Formula, Symmetry, System, Theory, Remark, Result
Pt_Ir substitutional defect in amorphous Ir₄₅Ta₅₅, -, unweighted average over sites, PBEsol on r2SCAN geometries, the same calculation in r2SCAN missed its lab check; a learned potential made the glass; only 2 sites gave a value; sites were chosen for an easy hop of the host's atom, vacancy-hop activation energy relative to Ir self-diffusion (migration barrier difference minus binding energy) -0.15 eV
[TiO(C₂H₃O₂)(OH)₃(H₂O)]²⁻(aq) + C₂H₄O₂(aq) ⇌ [TiO(C₂H₃O₂)₂(OH)₂]²⁻(aq) + 2 H₂O, -, "ligand, in any protonation state: acetate", LC-ωPBE-D3(BJ)/SMD//B3LYP-D4 with no outer waters, "not checked against measurements, and ωB97M-V/SMD's mean absolute error on binding constants is 9.3 log units", logarithm of the equilibrium constant (log_10 K) at 25 °C 8.7
cubic Y2O3, Ia-3, "N on O's site next to N on O's site, charge +4, C1 symmetry, atom: the other of the defect's two N, with 1 N and 4 Y as neighbours", DFT-r2SCAN, -, "on-site force constant along the stiffest axis (all other atoms fixed) 120.6 eV/Å²; on-site IFC (intermediate axis, other atoms fixed) 7.63 eV/Å²; smallest eigenvalue of the on-site force-constant matrix with all other atoms held fixed 1.51 eV/Å²"
Ni(CH2CHCH2)Cp adsorbed on Al/Ni-terminated NiAl(110) precovered with 5.3 CH3 per nm², -, surface cell area 0.94 nm², rev-vdW-DF2, -, "q_ads (Bader) -0.04 e; work function change upon adsorption, ΔΦ -0.28 eV; largest harmonic frequency of the adsorbed species 3153 cm-1"
bare Co(0001), -, "surface Co atom (bonded to 9 Co, and to Cl and Mo of the adsorbate; 0.1 Å above the adsorbate-free surface's top heavy atom; one of 2 alike) beside the adsorbed product of the step MoCl3* → MoCl2* + Cl* (earlier: MoCl5 dissociates at its bond to Cl, then the fragment gives Cl to the face), coverage 1.19 per nm²", RPBE ΔSCF on r2SCAN+rVV10 geometries, "its lab check passed, but had no case like this; its calibration, in a metal, may not carry over; the product may have lower forms; about the mean of a spin-split line", Co 2p3/2 core-level binding energy relative to EF (calibrated against one experimental peak) 778.14 eV
activated complex in the gas-phase protolytic reaction between Si(CH₃)₄ and HBr that yields SiBr(CH₃)₃ and CH₄, -, singlet PES, ωB97X-D3(BJ), -, breaking silicon–carbon bond distance 2.22 angstrom; Mayer bond order for the Si-C bond being cleaved 0.51; breaking hydrogen–bromine bond distance 2.03 angstrom; Mayer bond order for the H-Br bond being cleaved 0.31; forming Si–Br bond length 3.04 angstrom; Mayer bond order of the incipient Si···Br bond 0.25
hydroxylated (001) surface of monoclinic ZrO₂ with 7.5 bridging OH groups per nm², -, "band of the umbrella of CH3 bonded to Si (3 modes per cell) at the reacting site after the step O-H* + SiMe3(NMe2) → O-SiMe3* + HNMe2, cell area 1.1 nm²", rev-vdW-DF2, such values missed their lab check in r2SCAN+rVV10; the product may have lower forms, intensity-weighted band center in the harmonic approximation 1227 cm-1
"RuO₄ on GaN(0001), top Ga atoms three-quarters NH₂-terminated and one-quarter NH₃-terminated", -, "molecular adsorption, coverage 0.95 nm⁻²", HSE06-D3//r2SCAN+rVV10, "not checked against measurements; the gap nearly closes, so it's sensitive to the cell and method; the slab has an unscreened polarization field", adsorption energy E_ads (negative = exothermic) -0.43 eV
aqueous-phase [Zn(C₆H₅N₃)₂(H₂O)₄]2+, -, "octahedral, singlet, ligand bound by 2 ring N, protonated at ring N ×2; ligand, in any protonation state: benzotriazole", B3LYP-D4/C-PCM with no outer waters, -, zinc–ring nitrogen bond length 2.120 angstrom; r(Zn–O_water) 2.164 angstrom
SrF₂ (111), -, "reaction Sr(acnac)2* → Sr vacancy + Sr(acnac)2(g) (acnac = 4-iminopent-2-en-2-olate) at a top Sr atom (originally bonded to 7 F), 1.29 nm² surface cell", HSE06-D3(BJ)//r2SCAN+rVV10, not checked against measurements, energy to desorb the etch product 5.05 eV
SiH₃ on Si-terminated NbSi₂(101̄2) with a preadsorbed CH₃O density of 7.8 × 10¹⁴ cm⁻², -, surface cell area 1.53 nm², optB88-vdW//rev-vdW-DF2, "the same calculation in rev-vdW-DF2 missed its lab check on clean surfaces; the surface itself rearranges; the layer rearranges into a higher form than its reference, and a lower one may exist", formation energy referenced to gas-phase SiH₄ and H₂ 0.20 eV; weakening of adsorption relative to the clean surface (positive if weaker) 1.05 eV
"bare WC(0001), ending in W", -, "ordered monolayer of the phosphonic acid C8H19O3P (R-PO(OH)2 → RPO3H* + ½ H2, R = octyl), coverage 3.42 molecules nm⁻², 1 per surface cell", optB88-vdW on rev-vdW-DF2 geometries, this kind of calculation missed its lab check; such changes were mostly too negative; noisy by about 0.05 eV, ΔΦ -2.51 eV
bare Ir(111) surface, -, "reaction RuCp2 → Ru(C5H5)* + C5H5* (dissociative adsorption), 1.02 nm² surface cell", r2SCAN+rVV10, -, "ΔE_ZPE of adsorption, prior to reaction -0.01 eV"
clean β-Ga₂O₃(010) slab, -, "ordered monolayer of the amine C4H11N (R-NH2 → RNH2*, R = butyl), coverage 1.46 molecules nm⁻², 1 per surface cell", r2SCAN+rVV10 on rev-vdW-DF2 geometries, this kind of calculation missed its lab check; such changes were mostly too negative, WF shift vs. uncoated substrate (flat-band vacuum-level step) -1.16 eV
aluminium nitride, -, "sodium substituting for aluminum, charge +1, spin 3/2, about C3v symmetry, nucleus: N with 4 Al at 1.88 to 1.90 Å, 5.12 Å from the atom with the most spin, mean of 3 alike", r2SCAN on HSE06 geometries, in a test radical the isotropic part was over 25% off the all-electron value, ¹⁴N isotropic hyperfine coupling constant 0.57 MHz; ¹⁴N anisotropic hyperfine constant b (A∥ = a + 2b) 0.51 MHz
HfO₂-on-SiO₂ dielectric stack on the (110) surface of silicon, -, O atom (bonded to 1 Si at 1.63 Å and 2 Hf at 2.10 to 2.40 Å; 2.3 Å from the defect's centre; 0.3 Å into the amorphous HfO2 from the SiO2/HfO2 interface nearest the channel's upper face) at an O vacancy (charge 0; 0.9 Å into the amorphous HfO2 from the SiO2/HfO2 interface nearest the channel's upper face) in a stack, PBEsol ΔSCF on HSE06 geometries, atoms' shifts narrowly missed their lab check; one small model of the interface; includes this model's interface dipole, "ΔBE of O 1s (reference: mean line inside the a-SiO₂ on top of the channel, defect absent) -0.45 eV; ground-state part of the O 1s core-level binding-energy shift vs. the average line in defect-free a-SiO₂ on the channel's upper face 0.22 eV; screening contribution to the O 1s CLS vs. the mean line in defect-free amorphous SiO₂ on the upper face of the channel -0.67 eV"
the gas-phase protolysis Ir(EtCp)(CO)2 + HI → IrI(CO)2 + EtCpH, -, EtCpH: 1-ethylcyclopentadiene, transition-state theory with Eckart tunneling on ωB97M-V//ωB97X-D3(BJ), this method missed its lab check on rates, high-pressure-limit log₁₀(reaction efficiency per collision) at 100 °C -18.4; high-pressure-limit log₁₀(reaction efficiency per collision) at 200 °C -15.5; high-pressure-limit log₁₀(reaction efficiency per collision) at 300 °C -13.6; high-pressure-limit log₁₀(reaction efficiency per collision) at 400 °C -12.2
gaseous V(OMe)4, -, name: tetramethoxovanadium, binary-encounter-Bethe (BEB) theory on Hartree-Fock orbitals with an ωB97M-V threshold, not checked against measurements, electron-impact total ionization cross section (TICS) at 8 eV 0.0111 Å²; electron-impact total ionization cross section (TICS) at 10 eV 0.129 Å²; electron-impact total ionization cross section (TICS) at 12 eV 0.260 Å²; electron-impact total ionization cross section (TICS) at 15 eV 1.59 Å²; electron-impact total ionization cross section (TICS) at 20 eV 5.07 Å²
"Si₀.₅Ge₀.₅(100) (2×1), H-capped on every dimer atom, with 1.6 nm⁻² of extra O added", -, "recoil ejection of SiH from the surface, E_recoil = 11.69 eV applied to SiH as a whole, directed along the outward surface normal, 2 Si-Ge and 1 Si-O surface bonds, Si 1.36 Å below the topmost atom, 1.22 nm² cell, 0 K, single trajectory", r2SCAN molecular dynamics, -, normal kinetic energy of SiH at 73.93 fs 0.99 eV; normal kinetic energy of SiH at 94.84 fs 0.83 eV
rutile titanium(IV) oxide, "P4₂/mnm, #136", "molybdenum substituting for titanium, charge -1, spin 3/2, about D2h symmetry, nucleus: Ti with 6 O at 1.90 to 2.01 Å, 2.95 Å from the atom with the most spin, mean of 2 alike", DFT-HSE06, "hardly checked against measurements for such a metal; the orbital term is left out, and may be large", ⁴⁷Ti anisotropic hyperfine coupling b (A∥ = a + 2b) -0.14 MHz
interstitial H atom in the subsurface layers of the Si/Ti-terminated TiSi(210) slab, -, "axes b < c < a, the most weakly bound atom of an adsorbed layer of 10.3 H atoms/nm² (10 per cell), with the others left on the surface, most stable site 2.15 to 4.3 Å deep", rev-vdW-DF2, -, "maximum displacement d_max of any host atom in response to all H in the supercell 0.28 angstrom; total strain energy of the substrate in the simulation cell, arising from all its H atoms 0.69 eV"
wurtzite-type Al₀.₆₇Sc₀.₃₃N(0001) capacitor with Ti-terminated TiN(111) electrodes at zero bias, -, "8 cation planes thick, ordered alloy with zigzag chains of the rarer cation, rock-salt TiN strained to fit the film, abrupt single-domain model, with Sc in place of all the outermost cations at its top interface, polarized toward the top interface, at the interface that the polarization points away from", r2SCAN+rVV10, not checked against measurements; the electrode is strained by up to 5.6%, "number of contacts per unit area between film N and electrode Ti atoms 25.3 per nm²; d_min(N_film–Ti_electrode) 2.23 angstrom; average N–Ti contact length (N in the film, Ti in the electrode) 2.30 angstrom; number of contacts per unit area between film Al and electrode Ti atoms 14.5 per nm²; d_min(Al_film–Ti_electrode) 2.63 angstrom; average Al–Ti contact length (Al in the film, Ti in the electrode) 2.87 angstrom"
single In atom adsorbed on clean TaC(100), -, -, transition-state theory on rev-vdW-DF2 with r2SCAN+rVV10's prefactor, the same calculation in r2SCAN+rVV10 missed its lab check on barriers, "surface-diffusion hop rate per path, lowest-barrier direction, 25 °C 1.2e+09 s⁻¹; surface-diffusion hop rate per path, lowest-barrier direction, 100 °C 4.4e+09 s⁻¹; surface-diffusion hop rate per path, lowest-barrier direction, 250 °C 1.9e+10 s⁻¹"
[Ru(C₂H₆O₇P₂)(H₂O)₄] dissolved in water, -, "octahedral, singlet, ligand bound by 2 phosphoryl O, protonated at alcohol O and phosphoryl O ×2; ligand, in any protonation state: 1-hydroxyethane-1,1-diphosphonate", ωB97M-V/SMD//B3LYP-D4 with 12 explicit outer waters, -, total charge on the outer waters from IAO population analysis 0.19 e
the reaction CH3CH2OH* → CH3CHOH* + H* on Rh(111) precovered with 3.0 CH2CHCH2 per nm², -, 1.01 nm² cell, RPBE//rev-vdW-DF2, it binds differently on the clean surface, "ΔEa,app (covered − clean), with gas-phase reference states 0.64 eV"
aqueous [MoO3(C6H5O3)(OH)]²⁻, -, "distorted octahedral, singlet, ligand bound by 1 carbonyl O and 1 phenolic O; ligand, in any protonation state: maltolate", B3LYP-D4/C-PCM with no outer waters, -, highest harmonic frequency 3816 cm-1
gallium monoarsenide, -, "sulfur substituting for arsenic next to a gallium vacancy, charge 0, spin 1, about Cs symmetry, nucleus: As with 3 Ga at 2.44 to 2.47 Å, 3.61 Å from the atom with the most spin", PBEsol on HSE06 geometries, the ground state is unsure; the isotropic part lacks core polarization; in a test radical the isotropic part was over 25% off the all-electron value, isotropic hyperfine coupling to arsenic-75 139 MHz; ⁷⁵As anisotropic HFCC (A∥ − A_iso)/2 22.1 MHz
"indium zinc oxide (amorphous, 5 In per 1 Zn)", -, "Zn atom (bonded to 4 O at 1.91 to 2.09 Å), quenched, defect-free, sample ID 3", HSE06 on r2SCAN geometries, such values missed their lab check; a learned potential made the glass, ⁶⁷Zn quadrupole coupling constant (C_Q) -26.8 MHz
Cu(C₈H₄O₄)(H₂O)₂⁻ (aq), -, "T-shaped, singlet, ligand bound by 1 carboxyl O; ligand, in any protonation state: phthalate", ωB97M-V/SMD//B3LYP-D4 with 12 explicit outer waters, -, total charge on the outer waters from IAO population analysis -0.30 e
"regular Si–Si bond with a single additional Cl atom, near the SiO₂/Si-strained Si₀.₇₅Ge₀.₂₅(001) interface", -, distance from interface 1 into the Si₀.₇₅Ge₀.₂₅: 1.6 Å, DFT-HSE06, one site in one model; the passivant doesn't stay bonded at the defect; the defect moves or rebonds away from this site; its depth differs with its charge; not checked against measurements, "E_pass (vs. Cl₂ molecules, EF at Si₀.₇₅Ge₀.₂₅ midgap, exothermic if negative) -0.18 eV; HCl-based passivation reaction energy with 1/2 H₂ by-product (negative if exothermic), Fermi energy at mid-gap of Si₀.₇₅Ge₀.₂₅ 0.80 eV"
amorphous In-Ga-Zn oxide (In:Ga:Zn = 1:3:2), -, "O atom (bonded to 1 Ga and 3 Zn; to 4 Zn without the defect; 3.61 Å from the defect) at interstitial H (charge -1; as a hydroxyl; nearest metals Zn at 2.7 Å, Ga at 2.7 Å, Ga at 2.9 Å, In at 2.9 Å and Ga at 3.2 Å)", DFT-r2SCAN, "such values missed their lab check; a learned potential made the glass; metals trap two of the electrons, and in HSE06 such forms are almost never as stable as charge +1", ¹⁷O C_Q 4.81 MHz; quadrupolar asymmetry parameter ηQ 0.45
"hydroxylated α-Al2O3(0001), with 15.3 bridging OH per nm²", -, "Cl atom (bonded to Al; accepting an H bond from O; Cl-Al 2.19 Å; one of 3 alike) of intact adsorbed Al2Cl6, coverage 0.73 per nm²", PBEsol ΔSCF on r2SCAN+rVV10 geometries, "its lab check passed, but had no case like this; partly dissociated, with a bond stretched by over 18%", "Cl 2p3/2 core ionization energy (relative to the vacuum level of the surface with no adsorbate, calibrated using one experimental peak) 202.23 eV"